Simulation summary

The (11-20) facet of PdCu6 (R-3m, rhombohedral) was studied in r2SCAN, where its surface energy equals 1.57 J/m².

Within r2SCAN, the (20-21) facet of La3Pd2Cu3 (P-62m, hexagonal) is found to have a surface energy of 0.86 J/m².

The (71-5) surface of NaMnCl4 (C2/c) was studied in r²SCAN+rVV10 (remark: perhaps lowered by a distortion), where its surface energy equals 0.21 J/m².

The (20-21) facet of GdPdIn (P-62m, hexagonal) was studied in r2SCAN, where its surface energy equals 1.16 J/m².

Within r²SCAN+rVV10, the (210) facet of Hf2CoIn (Fm-3m, cubic) is found to have a surface energy of 2.10 J/m².

The (20-21) surface of Ta2N (P-31m) was studied in r2SCAN, where its surface energy equals 2.95 J/m².

The (001) surface of Pd5SnSe2 (I4/mmm) was studied in r2SCAN, where its surface energy equals 0.09 J/m².

Within r2SCAN, the (211) surface of Cu3FeSe4 (P-43m) is found to have a surface energy of 0.49 J/m².

Within r2SCAN, the (100) facet of SrYF5 (C2/c, monoclinic) is found to have a surface energy of 0.60 J/m².

Within r2SCAN, the (10-10) facet of Ba3ZnNb2O9 (P-3m1, trigonal) is found to have a surface energy of 1.06 J/m².

Within r2SCAN, the (10-10) facet of hP6-WB2 is found to have a surface energy of 3.32 J/m².

Within r2SCAN, the (1-10) facet of Ba8Rh7SbF40 (P-1, triclinic) is found to have a surface energy of 0.21 J/m².